DFT results

When Ni substituting for In in TlSe-type In0.5Ga0.5Te [#140] (1 out of 8) is calculated with DFT (PBEsol) (remark: doubtful: the cell's symmetry or starting geometry may have kept it from a lower structure), the energy of substitution is 2.74 eV. We ran hybrid DFT (HSE06) on CV2 [#164] and found that its N(E) within ~0.4 eV of E_F is 0.327 states/eV per atom. When ZnCuF5 [#15] is calculated with DFT (PBEsol) (remark: not the ground state; doubtful: the moment doesn't fit the electron count, so bands are partly filled on this k-mesh), the N(E) within ~0.4 eV of E_F is 0.295 states/eV per atom, the spin polarisation in the vicinity of the Fermi level is 22.84 % and the maximum spin magnetic moment on a single atom is 0.828 Bohr magnetons. We ran vdW-DF on Sn substituting for Ga in ordered CuGa0.5Al0.5O2 [#164] (1 out of 4) and found that its energy of substitution is 2.91 eV. When MgBa2N6Ge6O6 [#148] is calculated with hybrid DFT (HSE06), the atomic volume is 15.3 A^3/atom. We ran hybrid DFT (HSE06) on the CuAuCaGe2(100) surface [#119] (film 10.6 angstroms in thickness) and found that its work function Φ is 4.15 eV. When Pt substituting for Fe in FeCo2Si [#225] (x_Pt = 12.5%) is calculated with PBEsol+DMFT, the max. long-lived d moment (PM state) is 2.563 Bohr magnetons and the maximum short-time (τ = 0) d-shell moment is 2.763 Bohr magnetons. We ran PET-OMat-S (machine-learned potential) on a neutral Sn vacancy (site 1 of 3) in Sr2Cu3ZnSn4 [P-4m2] (30-atom cell, from the pure elements) and found that its formation energy E_f is 1.22 eV. We ran r²SCAN+SOC on the Mo8Ta(110) surface [#139] (film 20.0 angstroms in thickness) and found that its work function Φ is 4.55 eV. When Al substituting for Zn (12-fold site) in Zn3Hf3N [#227] (1 out of 12) is calculated with DFT (r2SCAN), the unit cell dimension a is 11.96 Å, the mean dopant-site bond length (CN = 12) is 2.826 Å and the atomic volume change ΔΩ/Ω_0 is 0.371 %. When AuK2Br5 [#107] is calculated with DFT (r2SCAN), the harmonic average of the effective mass of holes over crystal directions is 0.408 m_e. We ran HISS on a neutral missing Sn atom in SnV3 [#123] (simulation box of 32 atoms) and found that its N(E) within ~0.4 eV of E_F is 0.564 states/eV per atom. When a neutral missing Mg atom (13-fold site) in Ga2CuMg6 [#189] (27-atom cell, chemical potentials of the pure elements) is calculated with DFT (r2SCAN), the formation energy E_f is 0.93 eV. We ran r²SCAN+D3(BJ) on a neutral missing Ga atom (site 3 of 3) in ordered In0.125Ga0.375Al0.5Se [#156] (48-atom cell, chemical potentials of the pure elements) and found that its formation energy E_f is 2.05 eV. We ran r²SCAN+D3(BJ)-ATM on a neutral missing Zr atom in ZrBa2GeO6 [#225] (40-atom cell, chemical potentials of the pure elements) and found that its formation energy E_f is 16.12 eV. We ran DFT (PBEsol) on the AlCuGe(110) surface [#216] (film 6.1 angstroms in thickness) and found that its N(E) within ~0.2 eV of E_F is 0.458 states/eV per atom. When V substituting for Mn in Y2ZnMnO6 [C2/m] (1 in 4) is calculated with hybrid DFT (HSE06), the unit cell dimension a is 9.361 Å, the lattice parameter b is 5.336 Å, the unit-cell parameter c is 5.357 Å, the mean dopant-site bond length (CN = 6) is 1.912 Å and the atomic volume change ΔΩ/Ω_0 is 0.731 %. When Ge2Si [#5] is calculated with DFT (PBEsol), the atomic volume is 19.5 A^3/atom. We ran HSEsol on the Pd2Cr2C(10-11) surface [#166] (film 4.8 angstroms in thickness) and found that its N(E) within ~0.2 eV of E_F is 0.336 states/eV per atom, its spin polarisation in the vicinity of the Fermi level is 68.07 % and its maximum spin magnetic moment on a single atom is 3.084 Bohr magnetons. We ran PBEsol+DMFT on AlCo8TaTi2 [#25] and found that its max. long-lived d moment (PM state) is 0.319 Bohr magnetons and its maximum short-time (τ = 0) d-shell moment is 1.628 Bohr magnetons. We ran DFT-LDA on a two-dimensional crystal of SiSbSe3 and found that its ionization potential (IP) is 5.45 eV. When IrRuLaAsP [#20] is calculated with OFR2 (remark: doubtful: it includes the strain energy of another functional's geometry), the formation energy is -0.92 eV per atom. We ran PET-MAD-S 1.6 (machine-learned potential) on HfZr2Ti4N7 [R3m] and found that its formation energy is -1.94 eV per atom. When the CuPt3Mn(001) surface [#63] (film 7.7 angstroms in thickness) is calculated with DFT (r2SCAN) (remark: not the ground state), the N(E) within ~0.2 eV of E_F is 0.629 states/eV per atom, the spin polarisation in the vicinity of the Fermi level is 13.14 % and the maximum spin magnetic moment on a single atom is 4.355 Bohr magnetons. We ran DFT (r2SCAN) on a neutral Cu-on-Zr antisite (next to 3 C) in Zr4CuC2 [Cmcm] (28-atom cell) and found that its N(E) within ~0.4 eV of E_F is 0.605 states/eV per atom. When In substituting for Ga (5-fold site) in Ca2Zn4Ga3Al [C222] (1 in 9) is calculated with HSEsol, the N(E) within ~0.4 eV of E_F is 0.288 states/eV per atom. When a (100)-cut slab of FeCuCa2O3S (t ≈ 8 Å, outermost Fe atoms replaced with Co) is calculated with optPBE-vdW, the theoretical VBM–CBM gap is 0.00 eV. We ran r²SCAN+D3(BJ) on PtNbS4 [#10] and found that its atomic volume is 19.7 A^3/atom. We ran HISS on a neutral Si vacancy (next to 1 Ge and 3 Si) in Sn6GeSi3 [P1] (30-atom cell) (remark: doubtful: a label or description may not fit the structure that was computed) and found that its N(E) within ~0.4 eV of E_F is 0.195 states/eV per atom. We ran hybrid DFT (HSE06) on neutral Au on the Sc site (next to 8 Au) in Au3PtSc4 [#47] (simulation box of 32 atoms) and found that its N(E) within ~0.4 eV of E_F is 0.455 states/eV per atom. When the Au3Sb2(11-20) surface [#164] (film 9.9 angstroms in thickness) is calculated with DFT (PBEsol) (remark: doubtful), the N(E) within ~0.2 eV of E_F is 0.440 states/eV per atom. We ran TM on ZnCs2Cl3F2 [#38] and found that its N(E) within ~0.4 eV of E_F is 1.106 states/eV per atom.